Task: estimate the r²SCAN+rVV10 result for the reaction Si-O + HF → Si-F + H-O of one molecule with one Si-O bond in amorphous SiOₓ with x = 1.5 (modelled as Si44O66) (at one 1.64 Å bond picked as typical, with the attacked Si bonded to 4 O, and the leaving O to 2 Si at an angle of 124° to the bond, with the molecule beside it, before it reacts) (remark: the glass is a bond-switching model).
Answer: QTAIM charge of the attacked Si center 3.25 e, Bader charge on the leaving O atom -1.64 e, Bader charge q of the F from the incoming molecule -0.80 e and q_Bader(transferred H) 0.76 e

Task: estimate the r²SCAN+rVV10 result for the reaction Si-O + HF → Si-F + H-O of one molecule with one Si-O bond in organosilicate glass (SiCOH) with one methyl group to three Si (modelled as Si30C10O55H30) (at one 1.61 Å bond picked as typical, with the attacked Si bonded to 4 O, and the leaving O to 2 Si at an angle of 132° to the bond, before the molecule comes) (remark: the glass is a bond-switching model).
Answer: QTAIM charge of the attacked Si center 3.27 e and Bader charge on the leaving O atom -1.63 e

Q: What does r²SCAN+rVV10 give for the reaction Si-OH + HCl → Si-Cl + H2O of one molecule with one Si-OH bond in amorphous SiO2 with one OH group to six Si (modelled as Si36O75H6) (at one 1.62 Å bond picked as typical, with the attacked Si bonded to 4 O, and the leaving O to 1 H and 1 Si at an angle of 122° to the bond, with the molecule beside it, before it reacts) (remark: the glass is a bond-switching model)?
A: The QTAIM charge of the attacked Si center is 3.26 e, the Bader charge on the leaving O atom is -1.48 e, the Bader charge q of the Cl from the incoming molecule is -0.36 e and the q_Bader(transferred H) is 0.36 e.

Q: What does r²SCAN+rVV10 give for the reaction Si-H + H2S → Si-SH + H2 of one molecule with one Si-H bond in SiN:H (amorphous, H content 20 at.%, model Si44N62H26) (at one 1.48 Å bond picked for a low transition state, with the attacked Si bonded to 1 H and 3 N, and the leaving H to 1 Si, before the molecule comes) (remark: the glass is a bond-switching model)?
A: The QTAIM charge of the attacked Si center is 3.00 e and the Bader charge on the leaving H atom is -0.68 e.

Q: What does r²SCAN+rVV10 give for the reaction Si-O + H2 → Si-H + H-O of one molecule with one Si-O bond in organosilicate glass (SiCOH) with CH3/Si = 2/3 (Si27C18O45H54 model) (at one 1.64 Å bond picked as typical, with the attacked Si bonded to 3 O and 1 C, and the leaving O to 2 Si at an angle of 134° to the bond, before the molecule comes) (remark: the glass is a bond-switching model)?
A: The QTAIM charge of the attacked Si center is 3.15 e and the Bader charge on the leaving O atom is -1.64 e.

Q: What does r²SCAN+rVV10 give for the reaction Si-O + HF → Si-F + H-O of one molecule with one Si-O bond in SiO2 (amorphous) (at one 1.63 Å bond picked as typical, with the attacked Si bonded to 4 O, and the leaving O to 2 Si at an angle of 126° to the bond, with the molecule beside it, before it reacts) (remark: a learned potential made the glass)?
A: The QTAIM charge of the attacked Si center is 3.26 e, the Bader charge on the leaving O atom is -1.63 e, the Bader charge q of the F from the incoming molecule is -0.78 e and the q_Bader(transferred H) is 0.74 e.

Q: What does r²SCAN+rVV10 give for the reaction Si-F + HCl → Si-Cl + HF of one molecule with one Si-F bond in fluorosilicate glass (SiOF) with 7 atomic percent fluorine (model composition Si36F8O68) (at one 1.58 Å bond picked as typical, with the attacked Si bonded to F at 1.58, O at 1.60, O at 1.60 and O at 1.63 Å, and the leaving F to 1 Si, with the molecule beside it, before it reacts) (remark: the glass is a bond-switching model)?
A: The QTAIM charge of the attacked Si center is 3.27 e, the Bader charge on the leaving F atom is -0.84 e, the Bader charge q of the Cl from the incoming molecule is -0.36 e and the q_Bader(transferred H) is 0.37 e.

Q: What does r²SCAN+rVV10 give for the reaction Si-H + HF → Si-F + H2 of one molecule with one Si-H bond in non-crystalline SiCN hydrogenated to 39 at.% H (cell formula Si36N22C28H54) (at one 1.5 Å bond picked for a low product, with the attacked Si bonded to 1 H, 2 N and 1 C, and the leaving H to 1 Si, in the product) (remark: the glass is a bond-switching model)?
A: The QTAIM charge of the attacked Si center is 3.07 e and the Bader charge q of the F from the incoming molecule is -0.88 e.